We ran r²SCAN+U+rVV10 on AgBr8Mn2Rb3 (P-3m1, no. 164) and found that its electron density of states mass is 0.46 m_e, its effective density of conduction states at 300 K is 7.9e+18 per cm³, its distance to the next conduction band of its spin is 0.63 eV, its hole mass is 1.9 m_e, its hole density of states mass is 3.5 m_e and its effective density of valence states at 300 K is 1.7e+20 per cm³.

When GeSc6Zn23 (Fm-3m, no. 225) is calculated with r²SCAN, the computed band gap is 0.00 eV.

When Br6InK2Li (P21/c, no. 14) is calculated with r²SCAN+rVV10, the energy of formation is -1.56 eV/atom.

When Al2AsSb (I-42d, no. 122) is calculated with HSE06, the computed band gap is 1.83 eV.